Calculated properties

Calculations on a hafnium-for-aluminum substitution complexed with a hafnium-for-aluminum substitution (Hf$_{\mathrm{Al}}$–Hf$_{\mathrm{Al}}$) in theta-Al$_{2}$O$_{3}$ (charge +1, spin 1/2, on the Al site with 6 O at a mean 1.93 Å and the Al site with 6 O at a mean 1.93 Å, about Cs symmetry, nucleus: Al with 4 O at 1.74 to 1.78 Å, 3.28 Å from the atom with the most spin, mean of 2 alike) with DD-PBE0 on HSE06 geometries (remark: the isotropic part lacks core polarization) yield an isotropic ²⁷Al HFCC of 6.91 MHz and a ²⁷Al dipolar hyperfine coupling b (A$_{∥}$ = a$_{iso}$ + 2b) of 0.69 MHz.
Calculations on Mg on Al's site next to Y on Al's site in wurtzite AlN (P63mc) (charge +1, spin 1, about C1 symmetry, nucleus: Al with 4 N at 1.85 to 1.91 Å, 1.91 Å from the atom with the most spin) with HSE06 (remark: the isotropic part lacks core polarization) yield an isotropic ²⁷Al HFCC of -13.5 MHz and a ²⁷Al dipolar hyperfine coupling b (A$_{∥}$ = a$_{iso}$ + 2b) of 0.76 MHz.